Formula & Space group & System & Functional & Remark & Result \\
\hline
GeMo3C3Sn & #38 & - & SCAN & doubtful: it includes the strain energy of another functional's geometry & E_form 0.6 eV per atom \\
Al3GaAsSb3 & #25 & - & GGA-PBEsol & - & hole effective mass m_h* harmonically averaged over directions 0.137 mₑ; Hill shear modulus 31.34 GPa; E_Hill 79.34 GPa; highest Γ-point phonon frequency of the simulation cell 341.4 1/cm; energy relative to the composition-weighted average of Ga4AsSb3 and Al4AsSb3 in their Pmm2 forms 10.96 meV/atom; ν_H 0.266 \\
ZnBeAsH & #156 & - & SOGGA & - & density of states N(E) averaged over approximately E_F ± 0.4 eV 0.180 states/eV per atom \\
InAl3P2As2 & Amm2 & +1.2% uniaxial strain along [100] & PBE0 & - & calculated E_g 2.6 eV \\
KLa2FeO6 & #148 & - & TASK & - & magnetic moment 0.3 μ_B/atom \\
HfTiTaSn & P4mm & - & PBEsol+DMFT & - & largest long-lived d-shell local moment in the paramagnetic state 0.110 μB; largest instantaneous d-shell magnetic moment 1.631 μB; quasiparticle mass renormalisation 1.064 \\
Cd2PbS2Te & P3m1 & - & rSCAN & - & hole effective mass m_h* harmonically averaged over directions 0.343 mₑ \\
Fr2K2OBr2 & #139 & - & r²SCAN & - & lowest zone-center optical phonon frequency (negative if imaginary) 27.83 1/cm; direction-averaged optical dielectric constant 2.881; zero-frequency electronic refractive index (directional average) 1.697 \\
Cu6AuAl & P-6m2 & - & r²SCAN & - & E_form -0.1 eV per atom \\
K2NaH2F & #8 & - & GGA-PBEsol & - & lowest zone-center optical phonon frequency (negative if imaginary) 62.29 1/cm; direction-averaged optical dielectric constant 2.636; zero-frequency electronic refractive index (directional average) 1.624 \\
AuF2 & Cmce & -2% uniaxial strain along [001] & HSE06+D3(BJ) & - & density of states N(E) averaged over approximately E_F ± 0.2 eV 0.284 states/eV per atom; E_strain 0.388 meV/atom; σ (uniaxial, tension positive) -0.366 GPa \\
LaNiSi2 & R3m & - & r²SCAN & - & cell volume per atom 19 Å^3/atom \\